At the DD-PBE0 on HSE06 geometries level, a defect pair of Zn substituting for Ga and Fe substituting for Ga in wurtzite gallium nitride [P63mc, hexagonal] (charge 0, spin 2, about C1 symmetry, nucleus: Ga with 4 N at 1.94 to 1.97 Å, 3.2 Å from the atom with the most spin) (remark: the isotropic part lacks core polarization) shows a Fermi contact term for ⁶⁹Ga of 22.8 MHz and a ⁶⁹Ga anisotropic hyperfine parameter b (A∥ = a + 2b) of 1.93 MHz.